Within PBEsol + transition-state theory with r2SCAN vibrations, Sc–Si vacancy pair in ScSi (scandium monosilicide) (space group #63) (remark: the same calculation in r2SCAN missed its lab check on diffusion in compounds; a lower path may exist) is found to have a log10 of the defect diffusion coefficient along the a axis in cm²/s at 300 °C of -16.4.
Within RPBE + transition-state theory with r2SCAN vibrations, Cu_{i} in Cu-Al compound CuAl (space group #12) (cell with β = 125°) (remark: the same calculation in r2SCAN missed its lab check on diffusion in compounds; the path runs obliquely to this direction) is found to have a log10 of the defect diffusion coefficient along the a axis in cm²/s at 300 °C of -13.6.